Computed values

* Si at the Σ5 (210)[001] symmetric tilt grain boundary in bcc W, 1.11 solutes per nm² of boundary: GGA-PBEsol (remark: the same calculation in r2SCAN missed its lab check) segregation energy from its most stable site in bulk W (negative if bound) (most stable site) -2.06 eV